{"compound": "RbBaBi2MnFe3O10", "space_group": "Pmm2", "method": "DFT (r2SCAN)", "theoretical density [g/cc]": 7.06, "cohesive energy [eV/atom]": 4.72}
{"compound": "Pd3Te2", "space_group": "P-421m", "method": "DFT (r2SCAN)", "net magnetization [Bohr magnetons per atom]": 0.00}
{"compound": "NbAs3O3", "space_group": "P21", "system": "NM calculation", "method": "r2SCAN+rVV10", "computed bandgap [eV]": 0.00}
{"compound": "Mn2Pd6B", "space_group": "P4/mmm", "method": "DFT (r2SCAN)", "remark": "not an altermagnet", "spin polarisation of the current along its most favourable direction [%]": 0.00, "maximum altermagnetic spin splitting [eV]": 0.00, "mean altermagnetic spin-splitting energy ⟨ΔE⟩ [eV]": 0.000}
{"compound": "BiVO4", "space_group": "Pbcn", "method": "hybrid DFT (HSE06)", "computed Eg^dir [eV]": 3.73}
{"compound": "Ag2InGe", "space_group": "P63/mmc", "method": "DFT (r2SCAN)", "theoretical density [g/cc]": 8.70, "signed distance to the hull of all other phases (positive above) [meV per atom]": 199, "cohesive energy [eV/atom]": 2.85, "density of states at the Fermi level [per eV per atom]": 0.28}
{"compound": "GeN", "space_group": "P21/m", "method": "DFT (r2SCAN)", "theoretical density [g/cc]": 5.29, "signed distance to the hull of all other phases (positive above) [meV per atom]": 70, "cohesive energy [eV/atom]": 4.41, "density of states at the Fermi level [per eV per atom]": 0.04}
{"compound": "NaNbF6", "space_group": "Fm-3m", "method": "hybrid DFT (HSE06)", "computed bandgap [eV]": 7.64}
{"compound": "Ni2O3", "space_group": "Ia-3", "method": "r2SCAN+U", "theoretical density [g/cc]": 5.81, "signed distance to the hull of all other phases (positive above) [meV per atom]": 81, "density of states at the Fermi level [per eV per atom]": 0.28, "experimental value": "Ni2O3 (phase not stated): density 4.83 g/cm³"}
{"compound": "MnFeF6", "space_group": "C2/c", "method": "r2SCAN+U", "maximum altermagnetic spin splitting [eV]": 0.33, "mean altermagnetic spin-splitting energy ⟨ΔE⟩ [eV]": 0.120, "altermagnetic (AM) stabilisation energy ΔE = min(E_non-AM) − min(EAM) [meV per magnetic atom]": 2.9}
{"compound": "WC-type TaAs", "method": "r2SCAN+rVV10", "net magnetization [Bohr magnetons per atom]": 0.00}
{"compound": "RbSrLuTeO6", "space_group": "F-43m", "method": "DFT (r2SCAN)", "theoretical density [g/cc]": 6.82, "cohesive energy [eV/atom]": 5.10}
{"compound": "SrFe2TeO6", "space_group": "Cmc21", "method": "DFT (r2SCAN)", "maximum magnetic moment on an individual atom [μ_B]": 3.60, "magnetization [T]": 0.00, "energy by which FM order is favored over the best competing order [meV per magnetic atom]": -276}
{"compound": "CoAl2Se4", "space_group": "P-42m", "method": "r2SCAN+rVV10", "V/N [Å3/atom]": 24.5}
{"compound": "Ag2ZnSnS4", "space_group": "I-42m", "method": "AFQMC on cohesion (against r2SCAN)", "auxiliary-field quantum Monte Carlo correction to the cohesive energy [eV/atom]": 0.05}
{"compound": "HfFe2Si2", "space_group": "Pbcm", "method": "DFT (r2SCAN)", "formation energy [eV/atom]": -0.54}
{"compound": "MoO", "space_group": "P-3m1", "system": "NM calculation", "method": "DFT (r2SCAN)", "theoretical density [g/cc]": 7.19, "cohesive energy [eV/atom]": 5.61, "density of states at the Fermi level [per eV per atom]": 0.213}
{"compound": "rutile MnF2", "space_group": "P42/mnm", "method": "DFT (r2SCAN)", "shear modulus μ [GPa]": 29, "Young's modulus [GPa]": 79, "experimental value": "shear modulus 30.84 GPa (rutile, 298 K, Hill average from single-crystal elastic constants, resonance)"}
{"compound": "K3V2O6", "space_group": "I4/mmm", "method": "r2SCAN+U", "energy by which FM order is favored over the best competing order [meV per magnetic atom]": -55}
{"compound": "FeSiO4", "space_group": "C2/c", "method": "r2SCAN+U", "formation energy [eV/atom]": -2.02}
{"compound": "RuVO4", "space_group": "I41md", "method": "r2SCAN+U", "theoretical density [g/cc]": 5.85, "density of states at the Fermi level [per eV per atom]": 0.237}
{"compound": "Al6WO12", "space_group": "P-1", "method": "hybrid DFT (HSE06)", "E (HSE06) [GPa]": 351, "HSE06 shear modulus G [GPa]": 141, "K [GPa]": 227}
{"compound": "Fr2Nd2MgCdPo6", "space_group": "P21/m", "method": "hybrid DFT (HSE06)", "remark": "4f levels left out", "computed Eg^dir [eV]": 1.75, "computed band gap in the presence of spin-orbit coupling [eV]": 1.06}
{"compound": "CaV5O7", "space_group": "P21", "method": "r2SCAN+U", "formation energy [eV/atom]": -2.48}